## LaRh₃ in C2/m, No. 12, Rh-site Pt (Pt_Rh) (site 3 of 3), site fraction 1/27
SOGGA results
remark: doubtful: it includes the strain energy of another functional's geometry
substitutional energy: -0.76 eV

## SnSi13 in Imm2, B substituting for Si (site 1 of 7), 1 in 26
DFT (r2SCAN) results
substitutional energy: 0.95 eV

## MgPd₂Y in P4/mmm, No. 123, Mg-site Pb (Pb_Mg), site fraction 1/8
hybrid DFT (HSE06) results
remark: doubtful: it includes the strain energy of another functional's geometry
substitutional energy: 0.71 eV

## S₈Sn₃Ta in P2/m, No. 10, S-site Cl (Cl_S) (site 1 of 4), site fraction 1/16
DFT (r2SCAN) results
remark: doubtful: it includes the strain energy of another functional's geometry
substitutional energy: -0.17 eV